LuFe₂Si₂(1 0 0) in I4/mmm, no. 139, 7.7 Å thin film by DFT (PBEsol) → mean nearest-neighbour distance 2.362 Å, film thickness measured between the outermost atomic centers 6.144 Å, shortest nearest-neighbor distance 2.219 Å
BaSn2Te3 in P-1, (010) surface, 7.0 Å film by HSE12s → calculated minimum direct band gap 0.746 eV